First-principles data

compound & space group & functional & m$_h$* along b [m0] & effective hole mass along a direction 27° from the a axis [m0] & hole mass 27° off the ab-plane normal [m0] \\
\hline
B-vanadium pentoxide & C2/c & r²SCAN & 1.7 & 2.1 & 4.3 \\